crystal, symmetry, experiment, method, remark, result
BeCaLi2F6, Cmc21, -, r2SCAN meta-GGA, -, formation energy -3.55 eV/atom
FeB-type ZrGe, -, -, r2SCAN meta-GGA, -, volume 18.8 Å³/atom
AuScLiSi2, I-4m2, -, r2SCAN meta-GGA, -, density 6.29 g/cm³; energy above competing phases 12 meV/atom; cohesive energy 4.27 eV/atom; states at Fermi level 0.21 per eV per atom
PdRe2Ta14Se2, I4/mmm, -, r2SCAN+rVV10, -, magnetic moment 0.00 μB/atom
Nb3Na2B14, P6/mmm, -, DFT (PBE), -, magnetic moment 0.00 μB/atom
ZrCoBi, F-43m, -, DFT (PBE), -, density 9.90 g/cm³; energy above competing phases -119 meV/atom; cohesive energy 5.01 eV/atom
Cu4AsTe3, Pmm2, -, r2SCAN meta-GGA, -, magnetic moment 0.00 μB/atom
Sn2Sr5As6, Pbam, -, r2SCAN meta-GGA, -, calculated band gap 0.39 eV
MgFe2O4, R3m, -, HSE06 hybrid DFT, -, band gap by HSE06 2.55 eV
CoNi2Cl6, P-31m, -, DFT (PBE), -, density 2.99 g/cm³; energy above competing phases 3 meV/atom; cohesive energy 3.22 eV/atom
Au3CsO4, C2/m, -, r2SCAN meta-GGA, -, calculated band gap 1.05 eV
Cu2NdSi2, I4/mmm, -, r2SCAN meta-GGA, 4f moments left out, magnetic moment 0.00 μB/atom
CdNa2S2, P-4m2, -, r2SCAN meta-GGA, -, calculated band gap 2.25 eV
Nb2O3, C2/c, -, r2SCAN+D4, -, calculated band gap 0.00 eV
Pb2HgWO6, P-1, -, r2SCAN meta-GGA, -, volume 17.2 Å³/atom
WTe2, R3m, -, r2SCAN+D4, -, calculated excess of a free layer's least direct gap over its band gap 0.00 eV; depth of a free layer's highest filled level below the vacuum's 4.84 eV; step in the vacuum level across a free layer 0.00 eV; calculated excess of a free layer's band gap over the crystal's 0.05 eV; net moment of a free layer 0 μB per nm²
YbCuP, I41md, -, r2SCAN meta-GGA, -, formation energy -1.02 eV/atom
IrMn2, Pnma, -, r2SCAN meta-GGA, -, formation energy -0.36 eV/atom
BeCr2B2, Immm, -, r2SCAN meta-GGA, -, density 5.53 g/cm³; energy above competing phases 33 meV/atom; cohesive energy 4.95 eV/atom; states at Fermi level 0.54 per eV per atom
VLuO3, R-3, -, r2SCAN meta-GGA, -, calculated least direct gap 0.68 eV
AlSrGe, P63/mmc, -, r2SCAN meta-GGA, -, formation energy -0.54 eV/atom
Ag3I2Br, P-3m1, -, HSE06 hybrid DFT, -, calculated band gap 1.96 eV
Al2TlAsO6, P-3, -, r2SCAN+rVV10, -, shear modulus 33 GPa; Young's modulus 82.4 GPa
CuCoF6, C2/m, -, r2SCAN+U, -, lead of parallel spins over the best other order -195 meV per magnetic atom
Li2CsAsS4, I-42m, -, r2SCAN+rVV10, -, formation energy -0.96 eV/atom
Li3P2O2N3, P21, -, r2SCAN meta-GGA, -, density 2.75 g/cm³; energy above competing phases 6 meV/atom; cohesive energy 4.77 eV/atom
Ac2Rb2SeS3, Pm, -, HSE06 with spin-orbit coupling, -, excess of the least direct gap over the band gap by HSE06 with spin-orbit coupling 0.03 eV; narrowing of HSE06's band gap by spin-orbit coupling 0.11 eV
Tc3LaSi2, P6/mmm, -, r2SCAN meta-GGA, -, shear modulus 51 GPa; Young's modulus 139 GPa
HfLi2N2, P-3m1, -, r2SCAN meta-GGA, -, electronic permittivity by r2SCAN 6.43
Be, Pnma, "Be (P63/mmc): bulk modulus = 112 GPa (polycrystal, 298 K)", r2SCAN meta-GGA, -, bulk modulus 121 GPa
MgCs2I2Br2, I4/mmm, -, r2SCAN meta-GGA, -, formation energy -1.76 eV/atom
Al3Pd2La, C2/m, -, r2SCAN meta-GGA, -, magnetic moment 0.00 μB/atom